- scandium and tungsten co-doped ZrO2, monoclinic P21/c polymorph, 6.25% and 3.12% of cation sites respectively, stress-free, one quasi-random Zr29Sc2WO64 cell: r2SCAN+rVV10 average Born effective charge of Sc 4.01 e, average Born effective charge of Zr 5.32 e, average Born effective charge of W 6.74 e, average Born effective charge of O -2.64 e